Simulation summary

V_O+H+F near the interface of amorphous SiO2 on amorphous InGaZnO4, 5.6 angstroms inside the SiO2 (amorphous) from interface 1 / r²SCAN (remark: one site in one model; not checked against measurements) / binding energy (positive if bound) relative to a free H atom and a free F atom (charge +2 before and after) 8.21 eV / binding energy (positive if bound) relative to a free H atom and a free F atom (charge 0 before and after) 7.94 eV / binding energy (positive if bound) relative to a free H atom and a free F atom (Fermi level at the VBM of amorphous InGaZnO4) 8.21 eV / binding energy (positive if bound) relative to a free H atom and a free F atom (Fermi level at mid-gap of amorphous InGaZnO4) 8.21 eV / binding energy (positive if bound) relative to a free H atom and a free F atom (Fermi level at the CBM of amorphous InGaZnO4) 8.21 eV
V_O+H+F near the interface of amorphous Al2O3 on amorphous InGaZnO4, 0.7 angstroms inside the InGaZnO4 (amorphous) from interface 2 / r²SCAN (remark: one site in one model; a lower structure may be missing; an unsure charge correction; not checked against measurements) / binding energy (positive if bound) relative to a free H atom and a free F atom (charge +2 before and after) 9.23 eV / binding energy (positive if bound) relative to a free H atom and a free F atom (Fermi level at the VBM of amorphous InGaZnO4) 9.23 eV / binding energy (positive if bound) relative to a free H atom and a free F atom (Fermi level at mid-gap of amorphous InGaZnO4) 9.23 eV / binding energy (positive if bound) relative to a free H atom and a free F atom (Fermi level at the CBM of amorphous InGaZnO4) 9.23 eV